Simulation summary

compound	system	functional	Zn-As internuclear distance across the new bond in the optimized product structure [Å]	C-Ga internuclear distance across the new bond in the optimized product structure [Å]
clean GaAs(111)A-2×2	reaction Zn(C2H5)2(g) → ZnC2H5* + C2H5* (dissociative adsorption; ZnC2H5 goes to the As atom and C2H5 to the Ga atom) at two bonded surface atoms (bare Ga and bare As), 1.66 nm² cell	r2SCAN+rVV10	2.46	1.99